Task: estimate the DFT (r2SCAN) result for Co3 Cr2 Mn1 (space group C2/m).
Answer: mean bond length between the Cr site and its 12 nearest neighbours 2.456 angstrom

Q: What does DFT (PBEsol) give for Cr2Fe5Pd3 (space group P2/m) (remark: doubtful)?
A: The mean bond length between the Cr site and its 12 nearest neighbours is 2.549 angstrom.

Q: What does DFT (r2SCAN) give for Cr1 Ni1 Pd1 Pt1 (space group P2/m) (remark: not the ground state)?
A: The mean bond length between the Cr site and its 12 nearest neighbours is 2.702 angstrom.